DFT results

Crystal & Symmetry & Theory & Magnetization M [μ_B/atom] \\
\hline
Cu3SbTe4 & P-43m & r²SCAN & 0.00 \\